Fe2Mo2NbSc [Imm2], uniaxial strain ε = -1% along [010]
functional: PBE
mean atomic volume: 15.4 Å³/atom

Cd2MgO4Sn [Pmm2], +1.6% (001) biaxial strain
functional: PBE
calculated direct gap Eg,dir: 1.724 eV

ordered SnS0.4Se0.6 [R-3m]
functional: CHGNet 0.3.0 (machine-learned potential)
mean atomic volume: 26.7 Å³/atom

AgCs2F6Sc [Fm-3m], same cell size and shape as Cs2AgGaF6
functional: MACE-MPA-0 (machine-learned potential)
aggregate compressional wave velocity VP: 3.790 km/s
transverse sound velocity vt of the polycrystalline aggregate: 1.763 km/s
θD from elastic constants: 224.8 K

Bi3SbSe6, freestanding sheet
functional: LDA
ionization energy: 5.90 eV

ReSSe, sheet
functional: revPBE
density of states within about 0.2 eV of the Fermi energy: 0.544 states/eV per atom

ordered Sn0.75Si0.25O2 [R-3], uniaxial strain ε = +2% along [11-20]
functional: r2SCAN
mean atomic volume: 10.2 Å³/atom

NbO6Pb2Sc [Amm2], -0.5% (001) biaxial strain
functional: r2SCAN
remark: doubtful
me*: 1.02 m_0

Li2TaNbO6 [C2], +2% uniaxial strain along [001]
functional: PBEsol
longest O bond length in the first coordination shell: 2.119 Å
average transverse strain: 0.050 %

Co3Ni3Sb2 [P4mm], uniaxial strain ε = +0.5% along [100]
functional: SevenNet-l3i5 (machine-learned potential)
strain-induced change in total energy: 0.143 meV/atom
longitudinal stress in uniaxial tension (+) or compression (−): 0.701 GPa

MgPb2S2Se [P-3m1]
functional: RPBE
me*: 0.27 m_0

HfSSe3Sn [Pm]
functional: PBE+D3(BJ)
mean atomic volume: 24.6 Å³/atom

GaInN5Sc3 [I4mm], uniaxial strain ε = -0.5% along [001]
functional: PBEsol
mean atomic volume: 11.1 Å³/atom

NbO4Ti [R-3m]
functional: SCAN
density of states within about 0.2 eV of the Fermi energy: 0.643 states/eV per atom
degree of spin polarisation around EF: 99.97 %
maximum spin magnetic moment on a single atom: 0.593 μ_B

NbO2 [I41/amd]
functional: PBE
length of lattice vector a: 4.033 Å
lattice parameter c: 8.863 Å
crystal density: 5.755 g/cc
nearest-neighbor distance averaged over all atoms: 2.017 Å
observed: NbO2 (I41/a): density = 5.9 g/cm³ (X-ray)

cubic perovskite cesium lead trichloride
functional: PET-OMat-S (machine-learned potential)
bulk modulus K: 22 GPa
observed: bulk modulus = 20.5 GPa (cubic perovskite, 323 K, adiabatic, from single-crystal constants, pulse ultrasonic elastic constants)